Calculated properties

Compound	Symmetry	System	Method	Remark	Result
amorphous-phase InGaZnO4	-	Ga atom (neighbours O at 1.79, 1.83, 1.88 and 1.89 Å; nearest metal Ga at 3.08 Å; 4.19 Å from the defect) at interstitial H (charge 0; as H on metal; nearest metals Zn at 1.7 Å, Zn at 2.7 Å, Zn at 2.8 Å, Ga at 2.9 Å and Zn at 3.0 Å)	HSE06 on r2SCAN geometries	a learned potential made the glass; this method's Ga and In couplings were 30 to 70% too small in two measured radicals; the isotropic part lacks core polarization; this form is never the stable one in HSE06	isotropic hyperfine coupling a_iso of gallium-69 15.1 MHz; smallest-magnitude ⁶⁹Ga A-tensor principal value 11.3 MHz; principal ⁶⁹Ga hyperfine coupling constant of intermediate magnitude 11.6 MHz; ⁶⁹Ga hyperfine tensor eigenvalue of greatest magnitude 22.3 MHz
gaseous Zr(OEt)	-	name: ethoxozirconium	PBE0-D3(BJ)//ωB97X-D3(BJ)	not checked against measurements	vertical ionisation energy (VIE) 5.74 eV; adiabatic ionisation energy 5.69 eV; vertical EA 0.42 eV; AEA 0.52 eV; vertical detachment energy (VDE) of the anion 0.63 eV
CHNH* → CNH* + H* on the Si-terminated TaSi2(10-12) surface	-	-	RPBE//rev-vdW-DF2	the surface itself rearranges	energy barrier for the surface reaction from the adsorbed initial state 1.16 eV
free-standing GaSe monolayer with Zn at the Ga site	-	-	rev-vdW-DF2	-	favoured charge state q for EF in the middle of the gap -1 e
zinc-blende AlP	F-43m	Ti on Al's site	DD-RSH-CAM	less sure for a partly filled d or f shell; this method missed its lab check	(0/+) defect level above the top of the valence band 0.89 eV; (0/+) defect level below the bottom of the conduction band 1.60 eV; (-/0) defect level above the top of the valence band 2.17 eV; (-/0) defect level below the bottom of the conduction band 0.32 eV
dissociative electron capture by gaseous GeF(OH)3 to form the GeF(OH)2⁻ anion and neutral OH	-	-	PBE0-D3(BJ)//ωB97X-D3(BJ)	not checked against measurements	0 K thermochemical threshold energy 1.51 eV
gallium arsenide	F-43m, no. 216	C substituting for Ga at the As core of a 30° Shockley partial, Burgers vector 1/6⟨112⟩, line along ⟨110⟩, glide plane (111), core structure: glide set, with its core atoms paired along the line, one defect per 16.0 Å of line	HSE06 on r2SCAN geometries	the same calculation in r2SCAN missed its lab check in Si	binding energy to the dislocation (positive = attractive) for a mid-gap Fermi level, charge state 0 at the core and +1 in the bulk 0.44 eV; Eb to the dislocation (q = +1, Eb > 0 attractive) 0.40 eV; Eb to the dislocation (q = 0, Eb > 0 attractive) 0.96 eV; Eb to the dislocation (q = -1, Eb > 0 attractive) 1.43 eV
MoF6 adsorbed on Mo/N-terminated β-Mo2N(001)	-	-	rev-vdW-DF2	-	ΔZPVE on adsorption -0.01 eV; net atoms-in-molecules (AIM) charge of the adsorbate -1.58 e; work function shift on adsorption at 1 adsorbate per 1.08 nm² 1.54 eV; harmonic ν_max of the adsorbate 638 1/cm
antipolar orthorhombic (Pbca) ZrO2 doped with 6.25 cat.% Ti	-	lattice-matched to the polar phase's (111) plane under -3% biaxial strain, own minimum-energy orientation, cation disorder from a single Zr30Ti2O64 SQS	HSE06 on r2SCAN+rVV10 geometries	not checked against measurements	E_HOMO − E_HOMO(polar Pca2_1 film), anion-aligned -0.10 eV; conduction band edge relative to that of the polar Pca21 film, with levels aligned at the anions -0.10 eV
hexafluoroacetylacetone (enol) adsorbed on bare Rh(111)	-	adsorbed as the whole molecule, 1.01 per square nanometre	r2SCAN+rVV10	-	deformation energy of the surface 0.31 eV; adsorbate distortion energy 2.17 eV; adsorbate-surface interaction energy relative to the deformed fragments -4.98 eV; nonlocal dispersion contribution to the adsorption energy -0.90 eV
aluminum	Fm-3m, no. 225	Cu_Al-N_i pair, 108-site cell, d_pair = 3.38 Å, 2 host neighbors in common, CN(N–Al) = 4	PBEsol on rescaled r2SCAN geometries	not checked against measurements; takes r2SCAN's k-mesh correction, which is too large for this functional; may not be converged with the k-mesh	E_bind (> 0 attractive, < 0 repulsive) 0.036 eV
niobium arsenide	I41md, no. 109	freestanding 0.52-nm-thick (100)-oriented thin film, 3 monolayers, 300 K, transport along [010]	r²SCAN	not checked against measurements; magnetic here, unlike the bulk, perhaps spuriously	conductance per unit width in the ballistic limit (Fermi energy shifted by -0.2 eV) 3.65 G₀/nm; conductance per unit width in the ballistic limit (Fermi energy shifted by -0.1 eV) 3.13 G₀/nm; conductance per unit width in the ballistic limit (Fermi energy shifted by +0.1 eV) 2.44 G₀/nm; conductance per unit width in the ballistic limit (Fermi energy shifted by +0.2 eV) 2.61 G₀/nm
interstitial hydrogen close to the interface of m-ZrO2(001) with amorphous SiO2	-	depth of 0.9 Å in amorphous SiO2 from interface 1, 1 O neighbor(s) in charge state +1, 1 Si neighbor(s) in charge state -1	TASK	one site in one model; includes a wider rearrangement of the stack; the H stays a proton, with its electrons on the stack's own atoms; its depth differs with its charge; the same calculation in HSE06 missed its lab check	disproportionation energy U_eff for 2 D^q → D^(q+1) + D^(q−1), q = 0 -2.85 eV
electron-impact dissociative attachment of RhH2F gas forming RhHF and H⁻	-	-	B2GP-PLYP-D3(BJ)//ωB97X-D3(BJ)	not checked against measurements; a species has a lower, rearranged form	0 K thermochemical threshold energy 2.21 eV
isolated neutral Ge–Zr atom pair	-	lowest-energy electronic solution found, head-on encounter, energy as ECM	scalar-relativistic LDA	not checked against measurements	distance of closest approach at 1 eV 1.789 angstrom; distance of closest approach at 3 eV 1.720 angstrom; distance of closest approach at 10 eV 1.569 angstrom; distance of closest approach at 30 eV 1.356 angstrom; distance of closest approach at 100 eV 1.087 angstrom; distance of closest approach at 300 eV 0.839 angstrom
the gas-phase dissociation InMe(NMe3)⁺ → In(NMe3)⁺ + CH3	-	-	ωB97M-V//ωB97X-D3(BJ)	not checked against measurements	energy change on dissociation at 0 K 0.67 eV
the reaction CH2C(CH)C(CH2)CH2* → CH2C(C)C(CH2)CH2* + H* on Al-terminated RuAl(100)	-	-	r2SCAN+rVV10//rev-vdW-DF2	the same calculation in rev-vdW-DF2 missed its lab check	energy barrier for the surface reaction from the adsorbed initial state 1.13 eV
initially bare rutile TiO2(110), after adsorbing 1.7 HCl per nm²	-	removal of one surface atom as H2O(g), 1.15 nm² cell	HSE06//r2SCAN+rVV10	not checked against measurements; an upper bound; sensitive to the slab's thickness	lowest-energy removal cost among the sites examined, any ligands taken off the surface 2.69 eV
*SiI2OH → *SiI2 + *OH on the Si-terminated (112) facet of tetragonal-phase WSi2	-	-	rev-vdW-DF2	not checked against measurements; a pose with a barely broken bond is lower	ΔEr (each adsorbed species calculated separately) -0.26 eV
ZnF2(110)	-	reaction Zn(NH3)* + 2 F* → Zn vacancy + ZnF2(NH3)(g) at a top Zn atom (originally bonded to 5 F), 1.65 nm² cell	r2SCAN+rVV10	not checked against measurements	desorption energy of the etching product 4.69 eV
bare TiN(100) slab	-	reaction RuCp2 → C10H9Ru* + H* (by C-H scission, on the surface's metal atoms; RuCp2 = bis(cyclopentadienyl)ruthenium) at a full inhibitor layer of butanal (bound by butanal → C4H7O* + ½ H2; 5.6 per nm²), 1.78 nm² periodic slab, gas held at 10 Pa	transition-state theory on rev-vdW-DF2//r2SCAN+rVV10	not checked against measurements; from a constrained structure, not a true saddle; its electronic state is in doubt; the final products' energy is unknown; with estimated vibrations	common logarithm of the net per-site reaction rate in s⁻¹ at 150 °C, competition from other reactions ignored -61.6; common logarithm of the net per-site reaction rate in s⁻¹ at 250 °C, competition from other reactions ignored -49.8; common logarithm of the net per-site reaction rate in s⁻¹ at 350 °C, competition from other reactions ignored -41.7
adsorbed CH2CHCH2 on Ir(211)	-	-	rev-vdW-DF2	this method missed its lab check	E_form using CH4 gas and H2 gas as references 0.79 eV
gas-phase reaction HfCp2(OiPr)2 → HfCp2(OiPr) + OiPr	-	-	a collision-limit estimate on PBE0-D3(BJ)	not checked against measurements	log₁₀ of the upper-bound high-pressure-limit rate coefficient in s⁻¹ at 200 °C -24.3; log₁₀ of the upper-bound high-pressure-limit rate coefficient in s⁻¹ at 300 °C -16.4; log₁₀ of the upper-bound high-pressure-limit rate coefficient in s⁻¹ at 400 °C -10.9
α-quartz SiO2(0001) slab at a geminal hydroxyl coverage of 9.7 OH/nm²	-	etch step (*O)2Si(OH)2 + H3PO4(g) → (*O)Si(OH)2(OPO(OH)2) + *OH (H3PO4 breaking the Si-O back bond), simulation box with 1.44 nm² in-plane area	rev-vdW-DF2//r2SCAN+rVV10	not checked against measurements	ΔE_ads prior to reaction (< 0 when bound) -0.96 eV; energy change on forming the product from the separated reactants 0.14 eV; reaction energy E_rxn of product formation at the best site located, referenced to infinitely separated reactants -0.39 eV
bare Si(001)-2×1 surface with one C atom occupying the closest equivalent top-layer position that has no bond to the site	-	reaction SiH4(g) → SiH3* + H* (dissociative adsorption) at the two atoms of one dimer (bare Si and bare Si), slab model with a 2.36 nm² lateral cell	rev-vdW-DF2//r2SCAN+rVV10	r2SCAN+rVV10 missed its lab check on barriers	ΔE‡ (from the adsorbed state) 0.25 eV; transition-state energy relative to the separated reactants -0.09 eV; activation energy of the reverse reaction 1.98 eV
t-HfO2 (001) slab in vacuum (P42/nmc, 6 cation layers)	-	hkl in the 3.6 × 3.6 × 5.2 Å cell setting, 1×2 surface supercell, pristine surfaces	one-shot HSE06 on r2SCAN+rVV10 orbitals and geometries	not checked against measurements; it may have no barrier to the lower form; only metastable; the k-mesh can miss a band edge	ionization energy averaged over both surfaces 8.46 eV; electron affinity averaged over both surfaces 2.99 eV; calculated energy gap (counting any surface states) 5.5 eV
adsorbed CCHCHCO on Ni(111)	-	-	RPBE//rev-vdW-DF2	the same calculation in rev-vdW-DF2 missed its lab check	energy of formation from CH4(g), H2O(g) and H2(g) 6.64 eV
surface reaction CH3C(C)C(CH3)CO(ads) + O(ads) → CH2C(C)C(CH3)CO(ads) + OH(ads) on Ru(10-15)	-	-	rev-vdW-DF2	-	r(C···H) of the scissile bond in the transition structure 1.43 angstrom; d(H–O) at the transition state for the incipient bond 1.21 angstrom; imaginary frequency of the transition state (magnitude, rigid slab) 1437 1/cm; net charge on the adsorbate at the saddle point (Bader partitioning) -1.80 e; ZPE correction to the forward barrier -0.14 eV
vitreous Hf2Si2O5N2	-	reaction Hf-O + HF → Hf-F + H-O of one molecule with one Hf-O bond, for the bond that gave the lowest TS in the search	rev-vdW-DF2 on r2SCAN+rVV10 geometries	barely checked against measurements; a learned potential made the glass; probably about 0.2 eV too low, to judge by coupled cluster on molecules; the search is unsure in glasses with a metal; the molecule may have easier ways to react; the attacked bond doesn't fully break	E_act with respect to the molecule's most favorable state next to the bond 0.15 eV
clean Ge-terminated Si(001)-(2×1)	-	neutral C atom on Si's site, slab model with a 2.36 nm² lateral cell	r2SCAN+rVV10	this method missed its lab check	segregation energy from layer 9 to layer 2, negative if favorable -0.09 eV; energy of the atom in the third layer between the dimer rows relative to the ninth layer 0.22 eV; ΔE(9→3) under a dimer row, negative when favorable -0.64 eV; E(layer 4, between dimer rows) − E(layer 9) 0.17 eV; segregation energy from the ninth to the fourth atomic layer (under a dimer row), negative if favourable -0.56 eV; segregation energy to the 6th atomic layer from the 9th (negative = energetically favored) -0.06 eV
the reaction Al(CH3)F* → AlF* + CH3* on Al/Co-terminated CoAl(110)	-	-	RPBE//rev-vdW-DF2	this method puts whole depositions too far uphill	ΔEr (each adsorbed species calculated separately) -0.10 eV
the gas-phase dissociative ionization e⁻ + SiCl3(O2CH) → SiCl2(O2CH)⁺ + Cl + 2 e⁻	-	-	B2GP-PLYP-D3(BJ)//ωB97X-D3(BJ)	not checked against measurements	0 K thermochemical threshold energy 11.42 eV